Calculated properties

Task: estimate the optB88-vdW//r2SCAN+rVV10 result for the reaction Ru(tmm)(CO)3 → Ru(tmm)(CO)2* + CO* (Ru(tmm)(CO)3 = tricarbonyl(trimethylenemethane)ruthenium) at a full inhibitor layer of butylsilane (bound by SiH3(nBu) → SiC4H10* + H2; 6.3 per nm²) on clean Ru(0001) (1.57 nm² surface unit cell) (remark: not checked against measurements; from a constrained structure, not a true saddle; other bonds change too; the inhibitors move aside, over an unknown barrier; the reference layer relaxed to a lower form).
Answer: E_TS − E(separated reactants) 7.23 eV, ΔE‡ (from the adsorbed state) 7.72 eV and ΔE_TS = E_TS(with inhibitor) − E_TS(without inhibitor), best site on each surface 10.38 eV

Q: What does rev-vdW-DF2//r2SCAN+rVV10 give for the reaction Ru(EtCp)2 → C14H17Ru* + H* (by C-H scission; Ru(EtCp)2 = bis(ethylcyclopentadienyl)ruthenium) at a full inhibitor layer of aniline (bound by aniline → C6H6N* + ½ H2; 2.7 per nm²), less one molecule per cell, on clean W(110) (1.48 nm² surface unit cell) (remark: not checked against measurements; a spectator ligand has slipped on or left its metal)?
A: The reaction energy from the separated reactants to the adsorbed products is -0.99 eV.

Task: estimate the optB88-vdW//r2SCAN+rVV10 result for the reaction O-[C5H10F3Si]* + MoO2Cl2 → O-MoOCl2(O[C5H10F3Si])* at a full inhibitor layer of (dimethylamino)dimethyl(3,3,3-trifluoropropyl)silane (bound by SiMe2(C2H4CF3)(NMe2) + H* → SiC5H10F3* + C2H7N; 2.1 per nm²) on a-SiO2 slab with 4.1 surface OH per nm² (1.45 nm² surface unit cell) (remark: not checked against measurements; one patch of a glass that a learned potential made; the slab has a lower form).
Answer: reaction energy from the separated reactants to the adsorbed products -0.35 eV

Q: What does transition-state theory on rev-vdW-DF2//r2SCAN+rVV10 give for the reaction [C4H9S]* + MoO2Cl2 → Cl* + [C4H9S]MoO2Cl at a full inhibitor layer of butanethiol (bound by BuSH → C4H9S* + ½ H2; 5.6 per nm²) on clean TiN(100) (10 Pa gas pressure, 1.78 nm² cell) (remark: not checked against measurements; from a constrained structure, not a true saddle; other bonds change too; the reference layer relaxed to a lower form; the top may be a constrained point on the way into the layer; with estimated vibrations)?
A: The base-10 logarithm of the per-site net rate in s⁻¹ at 250 °C, assuming no competing reactions is -14.3, the base-10 logarithm of the per-site net rate in s⁻¹ at 400 °C, assuming no competing reactions is -11.3 and the base-10 logarithm of the per-site net rate in s⁻¹ at 550 °C, assuming no competing reactions is -9.2.

Q: What does transition-state theory on ωB97M-V//r2SCAN+rVV10 give for the reaction O-H* + MoO2Cl2 → O-MoO2Cl* + HCl at a full inhibitor layer of butanethiol (bound by BuSH + OH* → C4H9S* + H2O; 3.8 per nm²) on hydroxylated (-111) surface of monoclinic HfO2 with terminal and bridging OH coverages of 2.3 and 2.3 nm⁻², respectively (10 Pa gas pressure, 1.31 nm² cell) (remark: not checked against measurements; from a constrained structure, not a true saddle; the inhibitors move aside, over an unknown barrier; the products lie above the transition state; with estimated vibrations)?
A: The log10 of the forward rate constant from the adsorbed state (s⁻¹) at 400 °C is 1.6.

Q: What does transition-state theory on rev-vdW-DF2//r2SCAN+rVV10 give for the reaction HfCp2Me2 → Hf(C5H5)2Me* + Me* (HfCp2Me2 = bis(cyclopentadienyl)dimethylhafnium) at a full inhibitor layer of pyridine (bound by pyridine → C5H4N* + ½ H2; 4.7 per nm²), less one molecule per cell, on bare Cu(111) (1.48 nm² cell, gas at 10 Pa) (remark: not checked against measurements; from a constrained structure, not a true saddle; its electronic state is in doubt; the product can fall back, so it assumes a further step that takes 1 s; with estimated vibrations)?
A: The base-10 logarithm of the per-site net rate in s⁻¹ at 150 °C, assuming no competing reactions is -19.6, the base-10 logarithm of the per-site net rate in s⁻¹ at 250 °C, assuming no competing reactions is -18.5 and the base-10 logarithm of the per-site net rate in s⁻¹ at 350 °C, assuming no competing reactions is -17.8.